RPBE//r²SCAN+rVV10 predicts that the reaction Hf(dmae)* + F* + Hdmae(g) → Hf(dmae)2* + HF(g) (dmae = 2-dimethylaminoethoxide) at a top Hf atom (originally bonded to already come out onto the surface, 6.3 Å from its site, and has 6 F) on fluorinated monoclinic HfO2(-111), with 18.3 F per nm² (in a rebuilt form of the surface, 1.31 nm² cell) (remark: not checked against measurements; includes a rearrangement of the surface; the last uptake includes an O atom's return to its site; the surface has many rebuilt forms, and lower ones may exist; the surface is metastable, as it has a lower form) has a ΔE_uptake of the ligand of -0.15 eV.